Simulation summary

CaIn2O4 (space group P21/m) was studied in rMS-RPBEl, where its conduction-band effective mass equals 0.33 mₑ. Co3PtN (space group Pm-3m) (-1% biaxial strain in the (001) plane) was studied in r2SCAN meta-GGA, where its magnetic moment equals 1.11 μB per atom. Si6Ge5C (space group P31m) was studied in GLLB-SC, where its calculated band gap E_g equals 0.40 eV. Within vdW-DF3-opt1, hexagonal cesium sodium selenide (CsNaSe) (space group P-6m2) is found to have an elastic-constant Debye temperature T_D of 164.9 K. Within DFT-LDA, orthorhombic Ga2TaAsO8 (space group Cmmm) is found to have an atomic volume of 10.0 Å³ per atom. Within r2SCAN meta-GGA, rhombohedral SrCaPBr (space group R3m) is found to have a ΔH_f of -1.85 eV atom⁻¹. tetragonal Ba2MnZn2As2O2 (space group I4/mmm) (+1% (001) biaxial strain) was studied in HSE06 hybrid DFT, where its N(E) within ~0.2 eV of E_F equals 0.032 states/eV per atom, its spin polarization P close to the Fermi level equals 53.76 %, its maximum atom-resolved spin moment equals 4.336 μB, its E_strain equals 2.052 meV/atom and its mean in-plane stress σ_∥ (positive = tensile) equals 1.650 GPa. tetragonal hafnium nitride (Hf2N) (space group I4_1/amd) (fixed Ti2N cell) was studied in r2SCAN meta-GGA (remark: without LO-TO splitting), where its highest optical phonon frequency at Γ equals 752 cm⁻¹. Within evGW@r2SCAN, InSnS3 (space group P-31m) (on the lattice of InGeS3) is found to have a calculated band gap E_g of 1.48 eV. Within r2SCAN meta-GGA, trigonal magnesium cobalt manganese oxide (MgCo3Mn6O16) (space group P3m1) (remark: not the ground state) is found to have an atomic volume of 10.1 Å³ per atom. La4NiAl3 (space group Pmm2) (on the lattice of La4NiGa3) was studied in DFT (PBEsol) (remark: without LO-TO splitting), where its highest optical phonon frequency at Γ equals 366 cm⁻¹. Within DFT (PBEsol), cubic strontium lutetium selenide (SrLu2Se4) (space group Fd-3m) (remark: doubtful) is found to have a hole conductivity effective mass (directional harmonic mean) of 0.884 mₑ. rhombohedral Ga7Sb5As2 (space group R3m) was studied in PET-MAD-S 1.6 (machine-learned potential), where its Hill shear modulus equals 32.51 GPa, its E_VRH equals 81.04 GPa, its elastic constant C11 equals 101.6 GPa, its elastic constant C12 equals 32.29 GPa, its elastic constant C13 equals 24.65 GPa and its elastic constant C33 equals 112.7 GPa. Experiment gives Mo2GaC (MAX phase, P63/mmc) a band gap of 0 eV (a metal, no gap). Mo2GaC (space group C2/m) was studied in DFT-LDA, where its calculated band gap E_g equals 0.00 eV. Within r2SCAN+D3(BJ), monoclinic francium gallium bismuth oxide (Fr2Ga2Bi2O) (space group C2/m) is found to have a ΔH_f of -0.75 eV atom⁻¹. Within DFT (PBEsol), rhombohedral Ge5SSe2Te2 (space group R3m) (+1% (0001) biaxial strain) is found to have a minimum optical phonon frequency ω_min at the Γ point (imaginary modes negative) of 28.68 cm⁻¹. Within DFT (PBEsol), hexagonal Mg-Sn compound MgSn5 (space group P-6m2) is found to have a c-axis resistivity scaling figure of merit (ρ_0λ) of 10.57 10⁻¹⁶ Ω m². Within DFT (PBEsol), InGa3PAs3 (space group R3m) (+2% uniaxial strain along [1-100]) (remark: without LO-TO splitting) is found to have a highest optical phonon frequency at Γ of 324 cm⁻¹. Within DFT (PBEsol), orthorhombic Y-Rh-Au-In compound YRhAuIn (space group Pmmm) is found to have a minimum optical phonon frequency ω_min at the Γ point (imaginary modes negative) of 44.55 cm⁻¹. Within HSEsol, TaTi5C6 (space group P-3m1) is found to have a calculated band gap E_g of 0.00 eV. Within mBEEF, rhombohedral lithium copper hafnium bromide (LiCuHfBr6) (space group R3) (strained +1.5% in shear between [1-100] and [0001]) is found to have a calculated band gap E_g of 2.07 eV. Within HISS+SOC, SrHfP2O8 (space group P-3) is found to have an elastic-constant Debye temperature T_D of 437.1 K. orthorhombic tantalum tungsten molybdenum carbide (Ta2WMoC4) (space group Pmm2) (fixed Ta2WMoN4 cell) was studied in r2SCAN meta-GGA, where its calculated band gap E_g equals 0.00 eV. hexagonal ordered Mg0.75Zn0.25O (space group P-6m2) (-0.75% (0001) biaxial strain) was studied in DFT (PBEsol), where its calculated band gap E_g equals 2.41 eV. tetragonal zirconium platinum germanide (Zr4PtGe) (space group I422) was studied in r2SCAN+SOC, where its ΔH_f equals -0.77 eV atom⁻¹. tetragonal Fe-Pd-Pt compound Fe2PdPt (space group I-4m2) was studied in DFT (PBEsol), where its atomic volume equals 13.3 Å³ per atom. Within MACE-MPA-0 (machine-learned potential), Y2PdAg (space group Fm-3m) is found to have a bulk modulus B of 71 GPa. Ti2TaC3 (space group Immm) was studied in r2SCAN+SOC, where its ΔH_f equals -1.01 eV atom⁻¹. trigonal rubidium sodium zinc fluoride (RbNaZnF6) (space group P312) was studied in PET-MAD-S 1.6 (machine-learned potential), where its elastic constant C44 equals 11.44 GPa, its ν (Hill average) equals 0.337, its longitudinal sound speed in the polycrystalline material equals 3.338 km s⁻¹, its S-wave velocity of the polycrystalline material equals 1.653 km s⁻¹ and its elastic-constant Debye temperature T_D equals 212.3 K. rhombohedral strontium scandium oxide (Sr3Sc4O9) (space group R-3m) was studied in DFT-LDA, where its ΔH_f equals -3.83 eV atom⁻¹. Within HSE06 hybrid DFT, hexagonal hafnium lead nitride (Hf2PbN) (space group P6_3/mmc) is found to have a minimum optical phonon frequency ω_min at the Γ point (imaginary modes negative) of 40.90 cm⁻¹. Within SevenNet-l3i5 (machine-learned potential), trigonal hafnium niobium zinc carbide (HfNbZnC) (space group P-3m1) is found to have a minimum optical phonon frequency ω_min at the Γ point (imaginary modes negative) of 57.28 cm⁻¹.